GGA-PBEsol predicts that NaLi5O6 (Cm) has an orientationally averaged effective hole mass (harmonic average) of 2.916 mₑ, an arithmetic mean of the Voigt and Reuss shear moduli of 27.06 GPa, a Young's modulus (Voigt–Reuss–Hill average) of 70.48 GPa, an ω_max(Γ) of the simulation cell of 875.0 cm^-1, an enthalpy of mixing ΔH_mix from the C2/m end members LiO and NaO of 18.18 meV per atom and an isotropic Poisson ratio (VRH) of 0.302.
r²SCAN predicts that monoclinic RbNaZnS2 (C2/c, monoclinic) has an orientationally averaged effective hole mass (harmonic average) of 0.993 mₑ.
PBEsol+D3 gives RbLiTeCl6 (P312) (remark: doubtful: it relaxed to a cell whose proportions differ from the given one's by over 8%) an orientationally averaged effective hole mass (harmonic average) of 2.322 mₑ, an arithmetic mean of the Voigt and Reuss shear moduli of 5.18 GPa, a Young's modulus (Voigt–Reuss–Hill average) of 14.06 GPa, a single-crystal elastic constant C11 of 31.91 GPa and a single-crystal elastic constant C12 of 21.33 GPa.
r²SCAN gives cubic KNaCaSn (F-43m, cubic) an orientationally averaged effective hole mass (harmonic average) of 0.368 mₑ.
r²SCAN gives trigonal Pb3HgS2Te2 (P3m1, trigonal) (remark: doubtful: the gap is so narrow that the bands may be inverted) an orientationally averaged effective hole mass (harmonic average) of 0.592 mₑ.
PBEsol+D3(BJ) predicts that orthorhombic BeCd3Te2Se2 (Cmm2, orthorhombic) has an orientationally averaged effective hole mass (harmonic average) of 0.531 mₑ, an arithmetic mean of the Voigt and Reuss shear moduli of 18.38 GPa, a Young's modulus (Voigt–Reuss–Hill average) of 49.67 GPa, an ω_max(Γ) of the simulation cell of 452.3 cm^-1, an isotropic Poisson ratio (VRH) of 0.351 and a polycrystalline longitudinal sound velocity of 3.693 km/s.
BEEF-vdW gives monoclinic K2GeSeTe (P2_1/m, monoclinic) an orientationally averaged effective hole mass (harmonic average) of 0.636 mₑ.
GGA-PBEsol predicts that GaSbO3 (R3m) (remark: doubtful) has an orientationally averaged effective hole mass (harmonic average) of 1.519 mₑ.
rMS-RPBEl predicts that trigonal Al2BP2As (P3m1, trigonal) has an orientationally averaged effective hole mass (harmonic average) of 0.297 mₑ.
r²SCAN gives Ba3Ti2O7 (I4/mmm) (remark: doubtful) an orientationally averaged effective hole mass (harmonic average) of 5.254 mₑ.
GGA-PBEsol predicts that rhombohedral InGa3Al4P8 (R3m, rhombohedral) has an orientationally averaged effective hole mass (harmonic average) of 0.376 mₑ, an arithmetic mean of the Voigt and Reuss shear moduli of 45.60 GPa, a Young's modulus (Voigt–Reuss–Hill average) of 115.6 GPa, a single-crystal elastic constant C11 of 152.0 GPa and a single-crystal elastic constant C12 of 52.27 GPa.
AM05 gives rhombohedral MgGeTe2 (R-3m, rhombohedral) (remark: doubtful: the gap is so narrow that the bands may be inverted) an orientationally averaged effective hole mass (harmonic average) of 0.720 mₑ.
AM05 predicts that hexagonal LiSrBi (P6_3/mmc, hexagonal) has an orientationally averaged effective hole mass (harmonic average) of 0.094 mₑ.
rVV10 gives orthorhombic BiInS3 (Cmc2_1, orthorhombic) (remark: doubtful) an orientationally averaged effective hole mass (harmonic average) of 0.748 mₑ.
OFR2 predicts that orthorhombic Cs4Mg2Zn2As3P (Fmm2, orthorhombic) (remark: doubtful) has an orientationally averaged effective hole mass (harmonic average) of 0.590 mₑ.
r²SCAN predicts that Ca3Zn3Bi2SbH3 (R3) has an orientationally averaged effective hole mass (harmonic average) of 0.135 mₑ, an ω_max(Γ) of the simulation cell of 1385 cm^-1 and an enthalpy of mixing ΔH_mix from the P3m1 end members CaZnSbH and CaZnBiH of 0.854 meV per atom.
GGA-PBEsol gives tetragonal zinc silicate (I-42m, tetragonal) an orientationally averaged effective hole mass (harmonic average) of 1.761 mₑ, an arithmetic mean of the Voigt and Reuss shear moduli of 35.28 GPa, a Young's modulus (Voigt–Reuss–Hill average) of 95.41 GPa, a single-crystal elastic constant C11 of 138.5 GPa and a single-crystal elastic constant C12 of 87.45 GPa.
r²SCAN predicts that monoclinic Mg4S2SeTe (Cm, monoclinic) (remark: doubtful) has an orientationally averaged effective hole mass (harmonic average) of 0.463 mₑ.
mBEEF predicts that monoclinic CaLi2SiSTe3 (Cm, monoclinic) (remark: doubtful: it relaxed to a cell whose proportions differ from the given one's by over 8%) has an orientationally averaged effective hole mass (harmonic average) of 0.892 mₑ.
r²SCAN+D3(BJ)-ATM predicts that Be2CdZnO4 (P3m1) has an orientationally averaged effective hole mass (harmonic average) of 1.097 mₑ.
GGA-PBEsol predicts that tetragonal CaMoS4 (I4_1/a, tetragonal) has an orientationally averaged effective hole mass (harmonic average) of 1.057 mₑ, an arithmetic mean of the Voigt and Reuss shear moduli of 12.52 GPa, a Young's modulus (Voigt–Reuss–Hill average) of 34.21 GPa, a single-crystal elastic constant C11 of 68.34 GPa and a single-crystal elastic constant C12 of 34.77 GPa.
r²SCAN gives CaMnCr4Se8 (F-43m) an orientationally averaged effective hole mass (harmonic average) of 0.817 mₑ and a max. atomic spin moment ms of 4.441 μB.
DFT-LDA predicts that trigonal NaGaS2 (P-3m1, trigonal) has an orientationally averaged effective hole mass (harmonic average) of 0.560 mₑ.
N12 predicts that tetragonal AgSnSeF (P4/nmm, tetragonal) has an orientationally averaged effective hole mass (harmonic average) of 0.416 mₑ.
r²SCAN+D3(BJ)-ATM predicts that orthorhombic Ag2GaAlO4 (Pmma, orthorhombic) (remark: doubtful) has an orientationally averaged effective hole mass (harmonic average) of 1.490 mₑ.
GGA-PBEsol predicts that orthorhombic Li2Ag2TiS4 (C222, orthorhombic) has an orientationally averaged effective hole mass (harmonic average) of 0.711 mₑ.
r²SCAN predicts that Pb2Zn3Se3Te2 (R3m) has an orientationally averaged effective hole mass (harmonic average) of 0.348 mₑ.
GGA-PBEsol predicts that orthorhombic Ga3AlSb2P2 (Cmm2, orthorhombic) (remark: doubtful: the gap is so narrow that the bands may be inverted) has an orientationally averaged effective hole mass (harmonic average) of 0.114 mₑ.
rVV10 gives triclinic Po3SeS5 (P1, triclinic) an orientationally averaged effective hole mass (harmonic average) of 0.234 mₑ, an arithmetic mean of the Voigt and Reuss shear moduli of 16.66 GPa, a Young's modulus (Voigt–Reuss–Hill average) of 42.46 GPa, an ω_max(Γ) of the simulation cell of 366.1 cm^-1, an enthalpy of mixing ΔH_mix from the C2/m end members PoSe2 and PoS2 of 3.894 meV per atom and an isotropic Poisson ratio (VRH) of 0.274.
GGA-PBEsol gives RbAgGaF5 (Pmmm) (remark: doubtful) an orientationally averaged effective hole mass (harmonic average) of 6.306 mₑ.
SOGGA gives YInSe3 (P21/m) an orientationally averaged effective hole mass (harmonic average) of 0.396 mₑ.
OFR2 gives orthorhombic Ti2N2O (Cmc2_1, orthorhombic) (remark: doubtful) an orientationally averaged effective hole mass (harmonic average) of 1.996 mₑ.